DFT results

## ScFe4Al8 [No. 139]
DFT-r2SCAN results
elastic tensor component C11: 287 GPa
elastic tensor component C12: 42.4 GPa
elastic tensor component C13: 43.9 GPa
elastic tensor component C33: 272 GPa
elastic tensor component C44: 72.4 GPa
elastic tensor component C66: 79.6 GPa

## Ca3VN3 [No. 63]
r2SCAN shifted to the HSE06 gap results
direct optical absorption onset E_onset at 10 μm⁻¹: 1.90 eV
theoretical maximum power conversion efficiency of a 0.5 μm thick solar cell from direct absorption: 25.3 %